First-principles data

PBEsol ΔSCF on r²SCAN+rVV10 geometries gives a surface Ru atom (bonded to 9 Ru, and to Br of the adsorbate; level with the adsorbate-free surface's top heavy atom; one of 3 alike) beside reacted HBr (split into Br (on Ru) and H (on Ru)) on bare Ru(0001) (coverage 0.99 per nm²) (remark: other products may be lower) a Ru 3d5/2 BE (vs. E$_F$, one-point calibration to experiment) of 279.71 eV and a Ru 3d5/2 binding energy shift relative to the substrate peak of -0.29 eV.